DFT results

## lone Co adatom at a square-microfaceted A step on Ir(111)
r2SCAN+rVV10 results
E_step − E_terrace (adatom at the lower step edge): -1.228 eV